Computed values

[PBE0-D3(BJ)//ωB97X-D3(BJ)] gaseous Fe(NO), name: nitrosyliron (remark: the doublet is spin-contaminated, so the true gap may differ much; a ground state's spin is unsure): electronic energy difference E(doublet) − E(quartet) = 0.17 eV
[B2GP-PLYP-D3(BJ)//ωB97X-D3(BJ)] gaseous Mo(NtBu)Br2⁻, quartet, anion of: dibromo(tert-butylimido)molybdenum (remark: a ground state's spin is unsure): electronic energy difference E(doublet) − E(quartet) = -0.13 eV
[B2GP-PLYP-D3(BJ)//ωB97X-D3(BJ)] gaseous Mo(MeCp)(NO)⁻, quartet, anion of: (methylcyclopentadienyl)(nitrosyl)molybdenum (remark: the doublet is spin-contaminated, so the true gap may differ much; spin-contaminated): electronic energy difference E(doublet) − E(quartet) = 0.27 eV
[B2GP-PLYP-D3(BJ)//ωB97X-D3(BJ)] gaseous MoMeCl3⁻, quartet, anion of: trichloro(methyl)molybdenum (remark: the doublet is spin-contaminated, so the true gap may differ much): electronic energy difference E(doublet) − E(quartet) = 0.56 eV
[r²SCAN-D4//ωB97X-D3(BJ)] gaseous MoCpMe⁺, quartet, cation of: (cyclopentadienyl)(methyl)molybdenum: electronic energy difference E(doublet) − E(quartet) = 0.38 eV
[ωB97M-V//ωB97X-D3(BJ)] gaseous MoCpH2, name: (cyclopentadienyl)dihydridomolybdenum: electronic energy difference E(doublet) − E(quartet) = 0.19 eV
[r²SCAN-D4//ωB97X-D3(BJ)] gaseous WFCl2, name: dichlorofluorotungsten (remark: the doublet is spin-contaminated, so the true gap may differ much): electronic energy difference E(doublet) − E(quartet) = 0.29 eV
[r²SCAN-D4//ωB97X-D3(BJ)] gaseous Rh(NMe2)⁺, quartet, cation of: (dimethylamido)rhodium (remark: the doublet is spin-contaminated, so the true gap may differ much; a ground state's spin is unsure): electronic energy difference E(doublet) − E(quartet) = 0.15 eV